Q: What does SG4 give for AlB2N3 in Imm2 (at 10 GPa)?
A: The volume is 7.0 Å³/atom.

Task: estimate the LDA result for ordered Sb2Se2Te0.5S0.5 in P2/m (under biaxial strain of -1% in the (001) plane).
Answer: E(ε) − E(0) 1.502 meV per atom and mean in-plane stress (negative in compression) -0.906 GPa

Task: estimate the PET-OMat-S (machine-learned potential) result for BaSr in P-3m1.
Answer: volume 59.1 Å³/atom

Q: What does PBEsol+D3(BJ) give for Ag2POF5 in Imm2 (remark: doubtful: it includes the strain energy of another functional's geometry)?
A: The E_form is -1.66 eV/atom.